We ran hybrid DFT (HSE06) on a titanium–oxygen divacancy in anatase (TiO2) (remark: the host may rearrange around v_O–v_Ti(+1)) and found that its M_tot (q = +1) is 1 Bohr magnetons.
We ran hybrid DFT (HSE06) on an Y-on-Ca substitution neighboring an Y-on-Ca substitution in fluorite CaF2 (remark: the host may rearrange around Y_Ca–Y_Ca(-1)) and found that its M_tot (q = -1) is 1 Bohr magnetons.
We ran hybrid DFT (HSE06) on a vanadium-on-Si substitution neighboring a Ga-on-Si substitution in 4H-SiC and found that its M_tot (q = 0) is 0 Bohr magnetons, its M_tot (q = -1) is 1 Bohr magnetons and its M_tot (q = -2) is 2 Bohr magnetons.
We ran hybrid DFT (HSE06) on a Sr-on-La substitution neighboring a Mg-on-Al substitution in rhombohedral LaAlO3 (space group R-3c, rhombohedral) and found that its M_tot (q = 0) is 0 Bohr magnetons and its M_tot (q = -2) is 0 Bohr magnetons.
We ran hybrid DFT (HSE06) on a Si-on-Zr substitution neighboring a Ga-on-Zr substitution in monoclinic ZrO2 (space group P21/c, monoclinic) and found that its M_tot (q = 0) is 1 Bohr magnetons and its M_tot (q = -1) is 0 Bohr magnetons.
When Cu at an interstitial site neighboring a S-on-O substitution in α-quartz SiO2 is calculated with hybrid DFT (HSE06) (remark: the host may rearrange around S_O–Cu_i(-1)), the M_tot (q = -1) is 0 Bohr magnetons.
When S on C's site next to a vacancy of C in C (space group Fd-3m) is calculated with hybrid DFT (HSE06), the M_tot (q = 0) is 0 Bohr magnetons, the M_tot (q = -1) is 1 Bohr magnetons and the M_tot (q = -2) is 0 Bohr magnetons.
We ran hybrid DFT (HSE06) on Li at an interstitial site neighboring a S-on-O substitution in monoclinic HfO2 (remark: S_O–Li_i(+7) may not be converged; the host may rearrange around S_O–Li_i(+7); a level of S_O–Li_i may be missing) and found that its M_tot (q = +7) is 0 Bohr magnetons.
When a vacancy on the Ga sublattice neighboring a Zn-on-Ga substitution in GaP is calculated with hybrid DFT (HSE06) (remark: the host may rearrange around Zn_Ga–v_Ga(-2); Zn_Ga–v_Ga can rearrange into a lower defect; another spin is within 0.1 eV), the M_tot (q = -2) is 0 Bohr magnetons.
We ran hybrid DFT (HSE06) on a Re-on-W substitution neighboring a C-on-S substitution in tungstenite (WS2) (space group P63/mmc, hexagonal) and found that its M_tot (q = 0) is 1 Bohr magnetons and its M_tot (q = -1) is 0 Bohr magnetons.
When a F-on-O substitution neighboring an Al-on-Zn substitution in ZnO is calculated with hybrid DFT (HSE06), the M_tot (q = +2) is 0 Bohr magnetons.
When a La-on-Hf substitution neighboring a Ga-on-Hf substitution in ordered Hf0.5Zr0.5O2 (space group Pc, monoclinic) (an ordered alloy) is calculated with hybrid DFT (HSE06) (remark: the host may rearrange around Ga_Hf–La_Hf(0)), the M_tot (q = 0) is 0 Bohr magnetons.